Computed values

wurtzite GaN in P6₃mc, hexagonal, +2.4% uniaxial strain parallel to [112̄0] by GFN1-xTB (tight binding) → total energy per atom referenced to zero strain 3.329 meV per atom, applied uniaxial stress (σ > 0 for tension) 3.414 GPa
scandium zirconium tin nitride (ScZrSnN) in P6̄m2, hexagonal, using the ScTiSnN cell parameters by LDA → DOS near EF (about ±0.2 eV) 0.315 states/eV per atom
Sr₃Zn₃Bi₂AsH₃ in R3, rhombohedral by PBEsol → directionally averaged hole effective mass (harmonic mean) 0.407 mₑ, Hill-averaged shear modulus GH 32.24 GPa, VRH Young's modulus 78.68 GPa, maximum zone-centre vibrational frequency of the computational cell 1257 cm⁻¹, E_mix (ref. SrZnBiH and SrZnAsH, both P3m1) 7.095 meV per atom, isotropic Poisson ratio (VRH) 0.220
LaCuAlGa₂ intermetallic in Fmm2, orthorhombic by HSE06 → calculated band gap 0.0 eV
rock-salt CdSe, biaxial ε∥ = +1.2%, (110) plane by vdW-DF-cx (remark: without LO-TO splitting) → highest optical phonon frequency at Γ 107 cm⁻¹ [measured: unstrained CdSe (wurtzite, P63mc): zone-centre TO phonon 172 cm⁻¹ (single crystal, E1)]
GeHf₃C₃Sn in Amm2, orthorhombic by BEEF-vdW → calculated band gap 0.0 eV
H₂SO₄ in C2/c, monoclinic, at p = 1.5 GPa by rVV10 → calculated band gap 5.9 eV
Cd3GeN in Pm-3m by PBEsol → isotropic Poisson ratio (VRH) 0.431, longitudinal sound velocity vl (polycrystalline) 3.595 km/s, transverse acoustic velocity vT in polycrystalline form 1.249 km/s, θD from the mean sound velocity 159.9 K